According to PET-OMAD-S (machine-learned potential), AuInS2 [I-42d] (on the lattice of AgInS2) has a wavenumber of the lowest-lying optical phonon at the Brillouin zone centre (negative if imaginary) of -40.06 cm-1.
According to PBEsol, Mg2PdH4 [I4/mmm] has a wavenumber of the lowest-lying optical phonon at the Brillouin zone centre (negative if imaginary) of 140.7 cm-1.